First-principles data

According to PBEsol+D3, the (110) surface of TlBi [F-43m] (9.7 Å film) has a work function of 4.02 eV.

At the DFT (r2SCAN) level, the (010) surface of Nb2WVO8 [Cmm2] (3.4 Å film) (remark: not the ground state) shows a work function of 4.81 eV.